When CaSeS (#63) is calculated with vdW-DF3-opt1, the density of electronic states g(E) within roughly 0.2 eV on either side of the Fermi level is 0.059 states/eV per atom.

We ran rSCAN on intermetallic CsNa2Au3 (#123) and found that its density of electronic states g(E) within roughly 0.2 eV on either side of the Fermi level is 0.194 states/eV per atom.

We ran PBEsol on intermetallic Rh5CuAl4 (#123) and found that its density of electronic states g(E) within roughly 0.2 eV on either side of the Fermi level is 0.303 states/eV per atom, its GH is 107.6 GPa, its Young's modulus E in the Hill approximation is 276.2 GPa, its elastic stiffness c11 is 335.3 GPa, its elastic stiffness c12 is 150.4 GPa and its elastic stiffness c13 is 153.6 GPa.

When BaMgAu2Al2 (P-3m1) is calculated with r2SCAN+D3(BJ), the density of electronic states g(E) within roughly 0.2 eV on either side of the Fermi level is 0.393 states/eV per atom.

We ran PBEsol on the manganese cobalt germanide Mn2CoGe (#216) (remark: doubtful) and found that its density of electronic states g(E) within roughly 0.2 eV on either side of the Fermi level is 0.831 states/eV per atom, its ⟨vF⟩ is 1.247 10⁵ m/s, its DOS spin polarization near EF is 97.40 % and its maximum site-projected spin moment is 2.640 μB.

We ran r2SCAN on Ta2CSi (#31) and found that its density of electronic states g(E) within roughly 0.2 eV on either side of the Fermi level is 0.300 states/eV per atom.

We ran PBEsol on PbGe2Si5 (#160) and found that its density of electronic states g(E) within roughly 0.2 eV on either side of the Fermi level is 0.132 states/eV per atom.

When the calcium strontium gallium silicide CaSrGaSi (#38) is calculated with LDA, the density of electronic states g(E) within roughly 0.2 eV on either side of the Fermi level is 0.408 states/eV per atom.

When the barium niobium oxide Ba2NbO4 (#139) is calculated with SCAN+rVV10, the density of electronic states g(E) within roughly 0.2 eV on either side of the Fermi level is 0.403 states/eV per atom.

We ran HISS on ScNi5 (F-43m) (+1.6% biaxial strain in the (111) plane) and found that its density of electronic states g(E) within roughly 0.2 eV on either side of the Fermi level is 0.672 states/eV per atom, its strain energy per atom is 5.106 meV/atom and its mean biaxial stress (tension positive) is 4.422 GPa.

We ran r2SCAN+rVV10 on the titanium ruthenium boride TiRu3B (#221) and found that its density of electronic states g(E) within roughly 0.2 eV on either side of the Fermi level is 0.486 states/eV per atom.

When the scandium sulfide Sc3S4 (#139) (-0.8% biaxial strain in the (100) plane) is calculated with r2SCAN, the density of electronic states g(E) within roughly 0.2 eV on either side of the Fermi level is 0.269 states/eV per atom, the strain energy per atom is 1.742 meV/atom and the mean biaxial stress (tension positive) is -1.857 GPa.

We ran r2SCAN on intermetallic ZrNbAl4 (#216) and found that its density of electronic states g(E) within roughly 0.2 eV on either side of the Fermi level is 0.373 states/eV per atom.

We ran r2SCAN on the rubidium silver aluminum fluoride RbAgAlF6 (#5) and found that its density of electronic states g(E) within roughly 0.2 eV on either side of the Fermi level is 0.626 states/eV per atom.

We ran HSE06 on Hf4N (Cmmm) and found that its density of electronic states g(E) within roughly 0.2 eV on either side of the Fermi level is 0.249 states/eV per atom.

When intermetallic CaLaRh2 (#123) is calculated with LDA (remark: doubtful), the density of electronic states g(E) within roughly 0.2 eV on either side of the Fermi level is 0.536 states/eV per atom and the ⟨vF⟩ is 4.236 10⁵ m/s.